LAK on r2SCAN geometries gives an In atom (bonded to 5 O; 3.56 Å from the defect) at an O vacancy with one H 4.2 Å away (charge -1; as H on metal; the missing O was bonded to 2 In and 1 Zn; the metals nearest to the vacant site are In at 1.6 Å, In at 1.8 Å, Zn at 2.2 Å, Zn at 2.6 Å and In at 3.4 Å) in amorphous InGaZnO4 of low density (5.24 g/cm³) (remark: such values missed their lab check, which had only other elements; a learned potential made the glass; metals trap two of the electrons, and in HSE06 such forms are almost never as stable as charge +1) a quadrupole coupling C_Q of ¹¹⁵In of -394 MHz.